Calculated properties

HISS gives the CdRb2SnTe4 (100) surface (I-42m) (4.4 Å thin film) (remark: doubtful: it includes the strain energy of another functional's geometry) an E_surf of 0.17 J/m2.

GGA-PBEsol predicts that the NNi6Pd2 (111) surface (Fm-3m) (8.4 Å thin film) has an E_surf of 2.02 J/m2.

GGA-PBEsol gives V(Al) (q = 0) (4-fold site) in AgAl6Ca (P4/mmm) (32-atom cell, μi = μi(pure element)) an E_form of 1.02 eV.

HSE06 gives ScNi3Ga2 (P63/mmc) a computed energy gap of 0.00 eV.

HSE06 predicts that O(i) (q = 0) in wolframite-type iron vanadate (P2/c) (24-atom cell, μi = μi(pure element)) (remark: not the ground state; doubtful: the cell isn't fully relaxed) has an E_form of 2.75 eV.

r2SCAN+SOC gives Ca(Ba) (site 2 of 2) in 9R-barium ruthenate (R-3m) (site fraction 1/6) (remark: doubtful: it includes the strain energy of another functional's geometry) a substitution energy E_sub of 0.94 eV.

LDA gives AuBiInNi3 (P3m1) (remark: doubtful: it includes the strain energy of another functional's geometry) an enthalpy of formation of 0.02 eV/atom.

r2SCAN+SOC predicts that the AlIn2Zr3 (110) surface (P4/mmm) (8.7 Å thin film) has a density of electronic states g(E) within roughly 0.2 eV on either side of the Fermi level of 0.938 states/eV per atom.

r2SCAN+D3(BJ) predicts that O12Ti6W (R-3) has a magnetic moment per atom of 0.32 μB per atom.

GGA-PBEsol predicts that AuNbTi (P4/nmm) has an elastic constant C33 of 248.6 GPa, an elastic constant C44 of 53.61 GPa, a ν_VRH of 0.348, a vL (polycrystal) of 4.661 km s⁻¹, a transverse elastic wave velocity in the polycrystal of 2.250 km s⁻¹ and a ΘD (elastic) of 294.1 K.

rigid-ion Morse (force field) predicts that the Mg4NiO5 (100) surface (C2/m) (17.1 Å thin film) has an E_surf of 2.86 J/m2.

r²SCAN predicts that V(Sb) (q = 0) in AuBi2Sb (R-3m) (28-atom cell, μi = μi(pure element)) has an E_form of 0.46 eV.